Computed values

Crystal, Space group, System, Theory, Remark, Result
Ta-site Y in amorphous Ta₂N, -, mean of the per-site values, RPBE on r²SCAN geometries, not checked against measurements; a learned potential made the glass; some hops end in hardly any well; only 1 site gave a value; sites were chosen for an easy hop of the host's atom, vacancy-hop activation energy relative to Ta self-diffusion (migration barrier difference minus binding energy) -1.38 eV
product complex for the gas-phase ligand-exchange reaction RhCl(CO)₂ + AlI₃ → RhI(CO)₂ + AlClI₂, -, multiplicity = 1, r²SCAN-D4//ωB97X-D3(BJ), not checked against measurements, ΔH(298 K) relative to separated reactants -206.2 kJ mol⁻¹
"adsorption structure of AlCl₃ on bare, non-hydroxylated β-Si₃N₄(0001)", -, "coverage 0.67 × 10¹⁴ cm⁻², molecular state", HSE06-D3//r²SCAN+rVV10, "not checked against measurements; counts from the monomer, though the vapour can be largely dimers; the surface is metastable, as it has a lower form; at best metastable, as a reacted form is lower in r2SCAN+rVV10", ΔE_ads (negative means binding) -4.51 eV
SiCl2 adsorbed on Mo/Si-terminated tetragonal MoSi2(110), -, -, detailed balance with unit sticking on r²SCAN+rVV10//rev-vdW-DF2, the same calculation in rev-vdW-DF2 missed its lab check on binding energies, log10 of the rate constant for desorption in s⁻¹ at 200 °C -10.7; log10 of the rate constant for desorption in s⁻¹ at 300 °C -6.0; log10 of the rate constant for desorption in s⁻¹ at 400 °C -2.7
ordinary near-interfacial Si-Si bond in atomistic model 3 of SiO₂ on a Si(001) substrate, -, "d = 1.6 Å into Si from interface 1, site coordinated by 1 O and 3 Si atoms", TASK, one site in one model; the same calculation in HSE06 missed its lab check, "effective electron correlation energy, U_eff, of the defect in charge state +1 -1.04 eV"
the reaction Al(C2H5)3* → Al(C2H5)2* + C2H5* on Al/Sc-terminated Al3Sc(111) precovered with 16.4 Al per nm², -, 1.16 nm² cell, harmonic transition-state theory on rev-vdW-DF2, "this method missed its lab check on clean surfaces' barriers; may be too fast, as any rise to the separated fragments isn't counted", reactive sticking coefficient at 300 °C (log10) 0.0
BP, F-43m, "Si on P's site at the coherent twin boundary on (111), a rotation twin, charge -1, relative to its site in the bulk on the polar fault's lower-energy side", r²SCAN (VASP), not checked against measurements; uncertain by about 0.005 eV from the potential step across the fault, "site energy ΔE in a hexagonal (h) stacking environment, 1.0 Å from the centre of the planar defect towards the cation-terminated face -0.051 eV; segregation energy E_seg (negative if favorable) in locally cubic stacking, 1.6 Å from the fault center on the anion-face side 0.016 eV; segregation energy in a cubic-stacked layer 3.6 Å from the fault centre towards the cation face -0.007 eV; segregation energy E_seg (negative if favorable) in locally cubic stacking, 4.3 Å from the fault center on the anion-face side 0.047 eV; segregation energy E_seg (negative if favorable) in locally cubic stacking, 6.9 Å from the fault center on the anion-face side 0.046 eV"
the aqueous reaction H2O + Si(SiH3)2(OSiH3)2 → Si(OH)(SiH3)(OSiH3)2 + SiH4, -, "undissociated molecules at 1 mol/L in pure water, no explicit solvent", PBE0-D3(BJ)/SMD//B3LYP-D4, checked against only a few measurements, change in Gibbs energy on reaction at 25 °C -106.6 kJ mol⁻¹
N on O's site in amorphous InGaZnO4 (cooled at 270 K/ps), -, "at an O site originally bonded to Ga at 1.87 Å, Zn at 2.03 Å, Zn at 2.05 Å, In at 2.26 Å, Fermi level at the conduction band minimum, against ½N2 and ½O2", DFT-HSE06, "a learned potential made the glass; not checked against measurements, and a related check on crystals missed; a single hole may be bound too weakly; one site in one model", E_f (q = 0) 4.93 eV
hydroxylated monoclinic HfO₂(001) surface (7.6 bridging OH/nm²), -, "Cl atom (in Cl4Ta; bonded to Ta; accepting an H bond from O) of the adsorbed product of the step O-H* + TaCl5 → O-TaCl4* + HCl, coverage = 0.95/nm2", r²SCAN ΔSCF on r²SCAN+rVV10 geometries, not checked against measurements; the product may have lower forms, "Cl 2p3/2 binding energy minus the mean 2p3/2 binding energy of the inequivalent Cl atoms bonded to Ta in gaseous TaCl₅ -2.76 eV; initial-state part of the Cl 2p3/2 shift (relative to Cl bonded to Ta in gaseous TaCl5, the mean over its unlike such atoms) -1.81 eV; final-state (screening) part of the Cl 2p3/2 shift (relative to Cl bonded to Ta in gaseous TaCl5, the mean over its unlike such atoms) -0.95 eV"
gas-phase reaction WCl4 → WCl3 + Cl, -, -, PBE0-D3(BJ), -, BDE at 298 K 368.5 kJ mol⁻¹; reaction entropy at a temperature of 298 K and a pressure of 1 bar 136 J/(mol K)
CuAl2, I4/mcm, "(211) surface, outer planes as cut: Cu/Al/Al/Al at depths of 0.0/0.2/0.5/0.7 Å, axes: 6.0 × 6.0 × 4.9 Å", r²SCAN+rVV10//rev-vdW-DF2, not checked against measurements, electron work function 4.24 eV